Computed values

Calculations on a metal with a share of the trapped electrons at an O vacancy holding one H (charge -1; with two electrons trapped on metals) in amorphous InGaZnO4 with r²SCAN (remark: such values missed their lab check; a learned potential made the glass; some sites may ionize in a larger cell; some sites include a lasting rearrangement of the glass; most sites are probably less stable than at charge +1) yield a ⟨abs(C_Q)⟩ of ⁶⁷Zn over 5 sites bonded to 4 O of 13.3 MHz.